When LaYSbSe (P2/m) is calculated with AM05 (remark: doubtful: it includes the strain energy of another functional's geometry), the energy of mixing from La2SbSe and Y2SbSe in the R-3m structure is 33.14 meV/atom.